{"formula": "amorphous InGaZnO4 with a low mass density of 5.53 g cm⁻³", "case": "O atom (bonded to 4 In at 2.12 to 2.45 Å), undefected host, quenched structure no. 6", "xc": "LAK on r2SCAN geometries", "remark": "such values missed their lab check; a learned potential made the glass", "electric quadrupole coupling constant C_Q of the O-17 nucleus [MHz]": 3.12}